First-principles data

Q: What does HISS give for P on Si's site in HfSiO4 (space group I41/amd) (net spin 1 μB at charge 0 and 0 μB at charge -1) (remark: one charge is never the lowest (negative U); it has rearranged away from the named sites; such values missed their lab check)?
A: The relaxation energy (charge 0, from the geometry of charge -1) is 3.28 eV and the relaxation energy (charge -1, from the geometry of charge 0) is 2.59 eV.

Task: estimate the DFT-r2SCAN result for Cd on Al's site in α-Al2O3 (space group R-3c) (net spin 2 μB at charge +1 and 1 μB at charge 0) (remark: such values missed their lab check).
Answer: relaxation energy (charge +1, from the geometry of charge 0) 0.66 eV, Huang Rhys factor (charge +1, from the geometry of charge 0) 9.9, effective phonon energy (charge +1, along the +1/0 configuration coordinate) 42 meV, relaxation energy (charge 0, from the geometry of charge +1) 0.68 eV, Huang Rhys factor (charge 0, from the geometry of charge +1) 10 and effective phonon energy (charge 0, along the +1/0 configuration coordinate) 45 meV

Q: What does DFT-HSE06 give for Cr substituting for Ga in Ga1 In1 O4 Zn1 (space group P2/m) (cation-ordered structure, total magnetic moment 1 μB for q = +2 and 2 μB for q = +1) (remark: such values missed their lab check)?
A: The relaxation energy (charge +2, from the geometry of charge +1) is 1.01 eV, the Huang Rhys factor (charge +2, from the geometry of charge +1) is 25, the effective phonon energy (charge +2, along the +2/+1 configuration coordinate) is 36 meV, the relaxation energy (charge +1, from the geometry of charge +2) is 1.09 eV, the Huang Rhys factor (charge +1, from the geometry of charge +2) is 28 and the effective phonon energy (charge +1, along the +2/+1 configuration coordinate) is 35 meV.

Q: What does DD-r2SCAN give for Se on N's site in β-Si3N4 (space group P63/m) (on the N site with 3 Si neighbours at a mean 1.74 Å, net spin 0 μB at charge +1 and 1 μB at charge 0, in a metastable form at charge 0) (remark: one charge is never the lowest (negative U); such values missed their lab check)?
A: The relaxation energy (charge +1, from the geometry of charge 0) is 1.85 eV, the Huang Rhys factor (charge +1, from the geometry of charge 0) is 31, the effective phonon energy (charge +1, along the +1/0 configuration coordinate) is 57 meV, the effective phonon energy (charge 0, along the +1/0 configuration coordinate) is 57 meV and the emission width at 0 K (hole capture at charge 0) is 0.82 eV.